| Formula | Space group | System | Theory | Result |
|---|---|---|---|---|
| HfTi3C4 | Pm-3m | - | r2SCAN | net magnetization 0.00 μB per atom |
| MgZn2TeSe2 | Cmc21 | (010) surface plane | r2SCAN+rVV10 | E_vac − E_VBM 5.98 eV |
| Rb2LiAlAs2 | Cmce | - | HSE06+D3 | calculated electronic band gap 2.31 eV |
| KCuS4 | C2/c | - | HSE06 | calculated electronic band gap 2.63 eV |
| YAcO3 | Pnma | - | HSE06 | atomic volume 15.9 Å³/atom |
| CaLa2SiO6 | Cmc21 | (110) surface plane | r2SCAN | E_vac − E_VBM 4.89 eV |
| Ca3Pt2 | P4/mbm | (211) surface plane | r2SCAN | vacuum work function 3.00 eV |
| Ca3CdTa4O14 | R-3m | - | r2SCAN | modulus of elasticity in shear 105 GPa; E 260 GPa |
| HfCuSb2 | I-42d | - | HSE06+D3 | formation energy per atom -0.03 eV/atom |
| MnN | P4/mmm | - | r2SCAN | atomic volume 9.4 Å³/atom |
| Al5SbSi2Te4 | C2/m | - | HSE06 | calculated electronic band gap 1.36 eV |
| GeO(SeO4) | C2/c | - | HSE06 | minimum direct CB1–CB2 splitting near the CBM (HSE06, up to 5 eV) 1.45 eV |